First-principles data

compound, symmetry, system, functional, result
silicon, #227, "silicon recoil atom, individual trajectory, 144-atom cell, T = 0 K, struck atom bound to 4 Si atoms and given 11.9 eV of kinetic energy, directed about 3° from [311] and 32° from the direction of a bonding partner, Si atom 2.0 Å forward along the recoil axis at a lateral offset of 1.2 Å", r²SCAN molecular dynamics, PKA displacement at t = 3.76 fs 0.34 Å; PKA displacement at t = 5.05 fs 0.45 Å; PKA displacement at t = 7.79 fs 0.67 Å; PKA displacement at t = 10.92 fs 0.88 Å; PKA displacement at t = 16.87 fs 1.18 Å; PKA displacement at t = 25.93 fs 1.51 Å
SiGe, #216, "silicon recoil atom, 11.9 eV transferred to an atom coordinated to 4 Ge, single event, 144 atoms per cell, 0 K, initial momentum along [0.27 -0.77 1], 48° off the direction to a bonded atom, Si lying 3.8 Å downrange at a lateral offset of 1.0 Å", r²SCAN molecular dynamics, PKA displacement at t = 3.75 fs 0.34 Å; PKA displacement at t = 5.03 fs 0.45 Å; PKA displacement at t = 7.67 fs 0.67 Å; PKA displacement at t = 11.95 fs 1.00 Å; PKA displacement at t = 16.59 fs 1.33 Å; PKA displacement at t = 24.68 fs 1.86 Å
magnesium oxide, #225, "magnesium recoil atom, E_PKA = 97.2 eV, one run, T = 0 K, 184 atoms, CN = 6 (O), initial velocity along [-0.1 0.11 -1], 8° off the PKA→bonded neighbor vector, impact parameter b = 0.3 Å to O 2.1 Å ahead", r²SCAN molecular dynamics, PKA displacement at t = 384.77 fs 4.50 Å
silicon nitride, -, "nitrogen recoil atom, β-Si3N4 structure, on a threefold axis, bonded to 3 Si, 182-atom cell at 0 K, kicked along [-0.81 1 -0.19 -0.42], 18° from pointing at a bonded neighbour, on a line that passes 0.6 Å from the Si atom 1.6 Å ahead, one trajectory after a recoil of 32.6 eV", r²SCAN molecular dynamics, PKA displacement at t = 26.92 fs 2.20 Å; PKA displacement at t = 38.41 fs 2.79 Å; PKA displacement at t = 57.92 fs 3.31 Å; PKA displacement at t = 87.71 fs 3.20 Å; PKA displacement at t = 130.21 fs 2.80 Å; PKA displacement at t = 197.01 fs 3.36 Å
AlN, P63mc, "recoiling N atom, wurtzite structure, bonded to 4 Al, 192-atom cell at 0 K, kicked about 3° off the line of one of its bonds, towards that neighbour, 3° from pointing at a bonded neighbour, 71° from the c axis, on a line that passes 0.1 Å from the Al atom 1.9 Å ahead, one trajectory after a recoil of 39.1 eV", r²SCAN molecular dynamics, PKA displacement at t = 293.92 fs 0.13 Å